Computed values

* YBr3(ClO2)2 (space group P-1): r2SCAN, of the electrons alone birefringence 1.019, refractive index 2.133
* ClF6HK2 (space group P-1): HSE06, of the electrons alone, at long wavelengths birefringence 0.159, refractive index 1.374
* BeBrCl (space group Cmmm): r2SCAN, of the electrons alone, at long wavelengths birefringence 0.148, refractive index 1.703
* ClNSi (space group Pmmn): r2SCAN, of the electrons alone birefringence 0.191, refractive index 1.980
* Be2(BO3)(ClO2) (space group C2): r2SCAN, of the electrons alone, at long wavelengths birefringence 0.194, refractive index 1.614
* NaNbO3 (space group R3c): r2SCAN, of the electrons alone, at long wavelengths birefringence 0.073, refractive index 2.199
* As2Be2Mg (space group P-3m1): HSE06, of the electrons alone, at long wavelengths birefringence 0.039, refractive index 3.080
* O11S3Sr2 (space group P1): r2SCAN, of the electrons alone, at long wavelengths birefringence 0.050, refractive index 1.560
* Cl2O4Sr (space group C2/m): r2SCAN, of the electrons alone birefringence 0.314, refractive index 1.768
* KNaAl2Te4 (space group I-4): r2SCAN, of the electrons alone, at long wavelengths birefringence 0.082, refractive index 2.314
* PbTe3Tl4 (space group I4/mcm): r2SCAN, of the electrons alone birefringence 0.039, refractive index 4.374
* olivine-type AsLiMgO4: HSE06, of the electrons alone, at long wavelengths birefringence 0.043, refractive index 1.664